Calculated properties

1. RuIrTeO6 (space group P42nm): r²SCAN+rVV10 V/N 11.3 Å³ per atom
2. monoclinic Cu$_3$S$_3$V (space group P2, #3): r²SCAN+rVV10 density ρ 4.74 g/cm^3, formation energy ΔE$_{cp}$ relative to the most competing phases 85 meV per atom, cohesive energy 4.37 eV atom⁻¹, total density of states (TDOS) at E$_F$ 0.13 per eV per atom
3. Mg3Fe2PdO4(BO3)2 (space group Pbam): r²SCAN+U bulk modulus B 169 GPa
4. monoclinic CoLi$_2$NiO$_4$ (space group C2/c, #15): r²SCAN+U bulk modulus B 155 GPa
5. monoclinic Ga$_2$HfO$_3$ (space group P2$_1$/c, #14): DFT-r2SCAN V/N 13.7 Å³ per atom
6. TiNb4Te2S6 (space group P63/mmc), double counting: fixed, kelvin: 600: PBEsol+DMFT at 600 K with a fixed double counting magnetic-ion contribution to the states at the poorer edge of the DMFT gap (0 if there is no gap or a wide band sets it) 0.00 %
7. tetragonal CdCs$_2$O$_4$Pb (space group I-4, #82): GW (G0W0 from HSE06) calculated band gap E$_g$ 3.19 eV
8. tetragonal CIn$_2$Ti (space group I4/mmm, #139): DFT-r2SCAN magnetic moment 0.00 μ_B/atom